Simulation summary

When the decomposition of surface-bound MoF<sub>5</sub> to surface-bound MoF<sub>4</sub> and F on Mo(110) with 23.2 coadsorbed B atoms per nm² (simulation cell of 1.12 nm² in the surface plane) is calculated with harmonic transition-state theory on optB88-vdW//rev-vdW-DF2 (remark: the same calculation in rev-vdW-DF2 missed its lab check on clean surfaces' barriers; an adsorbed state may be short-lived; a ligand has nearly left the adsorbed molecule; the saddle has no imaginary mode on a rigid slab), the log10(k<sub>rev</sub>/s⁻¹) at 300 °C, per site at unit coverages is 1.3. We ran harmonic transition-state theory on RPBE//rev-vdW-DF2 on dissociation of adsorbed SiHI<sub>3</sub> into SiHI<sub>2</sub>* and I* on Si-terminated C54 TiSi<sub>2</sub>(111) and found that its log10(k<sub>rev</sub>/s⁻¹) at 300 °C, per site at unit coverages is 0.8 and its log10 of the reaction probability per gas-surface collision at 300 °C is -11.4. When the reaction CH3CH* → CH3C* + H* on Si-terminated PtSi(011) (axes b < a < c) is calculated with harmonic transition-state theory on r²SCAN+rVV10//rev-vdW-DF2 (remark: the same calculation in rev-vdW-DF2 missed its lab check on barriers; the surface itself rearranges), the log10(k<sub>rev</sub>/s⁻¹) at 300 °C, per site at unit coverages is 1.1. When the reaction Si3H8* → SiH3SiHSiH3* + H* on Ni-terminated δ-Ni2Si(100) (axes b < a < c) is calculated with harmonic transition-state theory on RPBE//rev-vdW-DF2 (remark: a bond is so stretched that an adsorbate may be little more than its pieces; the barrier may be too low, as DFT didn't follow the whole path; it probably has a faster way to split), the log10(k<sub>rev</sub>/s⁻¹) at 300 °C, per site at unit coverages is 5.5. We ran harmonic transition-state theory on rev-vdW-DF2 on the conversion of adsorbed RuCl4 and adsorbed AlCl3 into adsorbed AlCl4 and adsorbed RuCl3 on Al-terminated RuAl(100) (remark: this method missed its lab check on barriers; a bond is so stretched that an adsorbate may be little more than its pieces; close to its periodic image, so may depend on the cell's size) and found that its log10(k<sub>rev</sub>/s⁻¹) at 300 °C, per site at unit coverages is 0.0. When CH<sub>2</sub>NH<sub>2</sub>(ads) → CH<sub>2</sub>(ads) + NH<sub>2</sub>(ads) on Si-terminated t-WSi<sub>2</sub>(112) is calculated with harmonic transition-state theory on optB88-vdW//rev-vdW-DF2 (remark: the same calculation in rev-vdW-DF2 missed its lab check on barriers; the surface itself rearranges), the log10(k<sub>rev</sub>/s⁻¹) at 300 °C, per site at unit coverages is -4.0. We ran harmonic transition-state theory on rev-vdW-DF2 on the reaction Rh(EtCp)(chd)* → Rh(cyclo[CH2CHCHCHCHCH])(EtCp)* + H* on Rh(211) (chd: 1,3-cyclohexadiene) (remark: this method missed its lab check on barriers; a bond is so stretched that an adsorbate may be little more than its pieces; further bonds break past the saddle) and found that its log10(k<sub>rev</sub>/s⁻¹) at 300 °C, per site at unit coverages is -5.3. We ran harmonic transition-state theory on r²SCAN+rVV10//rev-vdW-DF2 on the dissociation of adsorbed CH<sub>3</sub>C(CH<sub>2</sub>)N into adsorbed CH<sub>3</sub>C(CH)N and H on the Co/Si-terminated CoSi(100) surface (remark: the same calculation in rev-vdW-DF2 missed its lab check on barriers; the slab's lower magnetic state isn't used) and found that its log10(k<sub>rev</sub>/s⁻¹) at 300 °C, per site at unit coverages is 9.0. We ran harmonic transition-state theory on rev-vdW-DF2 on the surface reaction AlH<sub>3</sub>Cl(ads) + TaCl<sub>4</sub>(ads) → TaHCl<sub>4</sub>(ads) + AlH<sub>2</sub>Cl(ads) on Al-terminated Al<sub>3</sub>Ta(110) (remark: this method missed its lab check on barriers; a lower path, on which other bonds change too, may exist) and found that its log10(k<sub>rev</sub>/s⁻¹) at 300 °C, per site at unit coverages is 6.8. When Al(N(CH<sub>3</sub>)<sub>2</sub>)3(ad) + CoCl<sub>2</sub>(ad) → Al(N(CH<sub>3</sub>)<sub>2</sub>)3Cl(ad) + CoCl(ad) on CoAl(110) (Al/Co-terminated) is calculated with harmonic transition-state theory on rev-vdW-DF2 (remark: this method missed its lab check on barriers; the program warned about an electronic state; the barrier may be far too high, as the path may not begin at the reactant's lowest pose), the log10(k<sub>rev</sub>/s⁻¹) at 300 °C, per site at unit coverages is 2.5. We ran harmonic transition-state theory on RPBE//rev-vdW-DF2 on F atom transfer from adsorbed SiCl<sub>2</sub>F<sub>2</sub> to the Si-terminated NbSi<sub>2</sub>(10-12) surface, leaving SiCl<sub>2</sub>F* and found that its log10(k<sub>rev</sub>/s⁻¹) at 300 °C, per site at unit coverages is 3.5 and its log10 of the reaction probability per gas-surface collision at 300 °C is -15.1. We ran harmonic transition-state theory on RPBE//rev-vdW-DF2 on the reaction chain-C6* → 2 CCC* on Si-terminated NiSi2(111) (chain-C6: a chain of bare carbon atoms) (remark: a much lower path may exist) and found that its log10(k<sub>rev</sub>/s⁻¹) at 300 °C, per site at unit coverages is 3.9. We ran harmonic transition-state theory on optB88-vdW//rev-vdW-DF2 on the Al(C<sub>2</sub>H<sub>5</sub>)<sub>2</sub>* + TiBr<sub>4</sub>* ⟶ Al(C<sub>2</sub>H<sub>5</sub>)<sub>2</sub>Br* + TiBr<sub>3</sub>* step at the Al-terminated γ-TiAl (110) slab (remark: the same calculation in rev-vdW-DF2 missed its lab check on barriers; the program warned about an electronic state; a reactant or product has no intact minimum) and found that its log10(k<sub>rev</sub>/s⁻¹) at 300 °C, per site at unit coverages is 11.8. We ran harmonic transition-state theory on RPBE//rev-vdW-DF2 on CH<sub>3</sub>CH<sub>2</sub>OH* → CH<sub>3</sub>CHOH* + H* on ethylbenzene-precovered Ru(0001) (1.3 molecules/nm²) (1.59 nm² cell, PhEt: ethylbenzene) and found that its log10(k<sub>rev</sub>/s⁻¹) at 300 °C, per site at unit coverages is 3.7. When splitting of chemisorbed MoO<sub>2</sub>Cl<sub>2</sub> into adsorbed MoO<sub>2</sub>Cl and a chlorine adatom on Si-terminated MoSi<sub>2</sub>(112) with the tetragonal structure is calculated with harmonic transition-state theory on r²SCAN+rVV10//rev-vdW-DF2 (remark: the same calculation in rev-vdW-DF2 missed its lab check on barriers; the surface itself rearranges), the log10(k<sub>rev</sub>/s⁻¹) at 300 °C, per site at unit coverages is 1.2. When the reaction Ni(CH3CH(CH3)NCHCHNC(CH3)CH3)* → Ni* + CH3CH(CH3)NCHCHNC(CH3)CH3* on Ni/Si-terminated NiSi(111) is calculated with harmonic transition-state theory on r²SCAN+rVV10//rev-vdW-DF2 (remark: the same calculation in rev-vdW-DF2 missed its lab check on barriers; the surface itself rearranges; the saddle has no imaginary mode on a rigid slab; the barrier may be far too high, as the path may not begin at the reactant's lowest pose), the log10(k<sub>rev</sub>/s⁻¹) at 300 °C, per site at unit coverages is 1.5. When the reaction Al(CH3)2Cl* + TiBr4* → Al(CH3)2BrCl* + TiBr3* on Al-terminated Al3Ti(110) is calculated with harmonic transition-state theory on RPBE//rev-vdW-DF2 (remark: the program warned about an electronic state; only an estimate, as no saddle converged), the log10(k<sub>rev</sub>/s⁻¹) at 300 °C, per site at unit coverages is 6.5. When the reaction CoCp2* → Co(cyclo[CCHCHCHCH])(Cp)* + H* on Co(0001) is calculated with harmonic transition-state theory on r²SCAN+rVV10//rev-vdW-DF2 (remark: the same calculation in rev-vdW-DF2 missed its lab check on barriers; its magnetic state may differ from rev-vdW-DF2's; it probably has a faster way to split), the log10(k<sub>rev</sub>/s⁻¹) at 300 °C, per site at unit coverages is -5.7. We ran harmonic transition-state theory on rev-vdW-DF2 on the reaction CN* → C* + N* on Cu(111) (remark: this method missed its lab check on barriers; the surface itself rearranges; a lower minimum than the products' lies just after the saddle) and found that its log10(k<sub>rev</sub>/s⁻¹) at 300 °C, per site at unit coverages is 9.2. When the formation of MoI* and NH<sub>2</sub>* from Mo(NH<sub>2</sub>)I* on the Mo/N-terminated (001) facet of β-phase Mo<sub>2</sub>N is calculated with harmonic transition-state theory on RPBE//rev-vdW-DF2, the log10(k<sub>rev</sub>/s⁻¹) at 300 °C, per site at unit coverages is 10.7. We ran harmonic transition-state theory on rev-vdW-DF2 on the surface reaction NH<sub>3</sub>* + O* ⟶ NH<sub>2</sub>* + OH* on the Ni(111) slab (remark: this method missed its lab check on barriers) and found that its log10(k<sub>rev</sub>/s⁻¹) at 300 °C, per site at unit coverages is 7.3. We ran harmonic transition-state theory on RPBE//rev-vdW-DF2 on POF<sub>3</sub>* → PF<sub>2</sub>O* + F* on Ir(111) and found that its log10(k<sub>rev</sub>/s⁻¹) at 300 °C, per site at unit coverages is 2.5 and its log10 of the reaction probability per gas-surface collision at 300 °C is -12.9. When the reaction Ni(CH2CHCH2)(Cp)* → Ni(cyclo[CCHCHCHCH])(CH2CHCH2)* + H* on Al/Ni-terminated NiAl(110) precovered with 12.8 Al per nm² (simulation cell of 0.94 nm² in the surface plane) is calculated with harmonic transition-state theory on r²SCAN+rVV10//rev-vdW-DF2 (remark: the same calculation in rev-vdW-DF2 missed its lab check on clean surfaces' barriers; the surface itself rearranges; an adsorbed state may be short-lived), the log10(k<sub>rev</sub>/s⁻¹) at 300 °C, per site at unit coverages is -6.4. We ran harmonic transition-state theory on rev-vdW-DF2 on splitting of Si<sub>3</sub>H<sub>8</sub>* into SiH<sub>3</sub>SiH<sub>2</sub>* + SiH<sub>3</sub>* on the mixed cobalt/silicon-terminated CoSi<sub>2</sub>(110) surface (remark: this method missed its lab check on barriers; a bond is so stretched that an adsorbate may be little more than its pieces; a lower path, on which other bonds change too, may exist; it probably has a faster way to split; only an estimate, as no saddle converged; a reactant or product has no intact minimum) and found that its log10(k<sub>rev</sub>/s⁻¹) at 300 °C, per site at unit coverages is -7.7. We ran harmonic transition-state theory on RPBE//rev-vdW-DF2 on the dissociation of adsorbed CH<sub>3</sub>CHCH<sub>2</sub> into adsorbed CH<sub>3</sub>CCH<sub>2</sub> and H on the N/Ti-terminated TiN(100) surface and found that its log10(k<sub>rev</sub>/s⁻¹) at 300 °C, per site at unit coverages is 7.4 and its log10 of the reaction probability per gas-surface collision at 300 °C is -18.3. We ran harmonic transition-state theory on RPBE//rev-vdW-DF2 on the dissociation step *CNH → *NH + *C on the Si-terminated (10-12) facet of TaSi<sub>2</sub> (remark: the surface itself rearranges; the barrier may be far too high, as the path may not begin at the reactant's lowest pose) and found that its log10(k<sub>rev</sub>/s⁻¹) at 300 °C, per site at unit coverages is -0.6. When the dissociation of adsorbed CO<sub>2</sub> into adsorbed CO and O on the Al/Ir-terminated IrAl(110) surface is calculated with harmonic transition-state theory on RPBE//rev-vdW-DF2, the log10(k<sub>rev</sub>/s⁻¹) at 300 °C, per site at unit coverages is -1.2 and the log10 of the reaction probability per gas-surface collision at 300 °C is -7.5. We ran harmonic transition-state theory on optB88-vdW//rev-vdW-DF2 on the conversion of adsorbed Al(C2H5)2 and adsorbed RhCl3 into adsorbed Al(C2H5)2Cl and adsorbed RhCl2 on Al/Rh-terminated RhAl(110) (remark: the same calculation in rev-vdW-DF2 missed its lab check on barriers; no saddle, as the path falls straight to the products) and found that its log10(k<sub>rev</sub>/s⁻¹) at 300 °C, per site at unit coverages is 4.7. We ran harmonic transition-state theory on r²SCAN+rVV10//rev-vdW-DF2 on dissociation of adsorbed CH<sub>3</sub>CNCH<sub>2</sub> into CH<sub>2</sub>CNCH<sub>2</sub>* and H* on Al-terminated θ-CuAl<sub>2</sub>(001) (remark: the same calculation in rev-vdW-DF2 missed its lab check on barriers; the surface itself rearranges) and found that its log10(k<sub>rev</sub>/s⁻¹) at 300 °C, per site at unit coverages is 3.3. When the fragmentation of adsorbed MoO(OH)Cl<sub>2</sub> into MoOCl<sub>2</sub> and OH adspecies on Si-terminated Mo<sub>5</sub>Si<sub>3</sub>(110) is calculated with harmonic transition-state theory on r²SCAN+rVV10//rev-vdW-DF2 (remark: the same calculation in rev-vdW-DF2 missed its lab check on barriers; the barrier may be far too high, as the path may not begin at the reactant's lowest pose; no saddle, as the path falls straight to the products), the log10(k<sub>rev</sub>/s⁻¹) at 300 °C, per site at unit coverages is 7.7. When SiHI<sub>3</sub>_ad → SiHI<sub>2</sub>_ad + I_ad on IrSi (011) (Si-terminated, axes b < a < c) is calculated with harmonic transition-state theory on RPBE//rev-vdW-DF2 (remark: it probably has a faster way to split; a reactant or product has no intact minimum), the log10(k<sub>rev</sub>/s⁻¹) at 300 °C, per site at unit coverages is -7.9.